First-principles data

Au1 Co3 Fe8 (P4/mmm) was studied in r²SCAN, where its bulk modulus equals 182 GPa.
As1 P1 (R3m) was studied in Meep, on r²SCAN, where its wire-grid extinction ratio at 193 nm equals 17.5 dB and its wire-grid transmittance at 193 nm equals 37 %.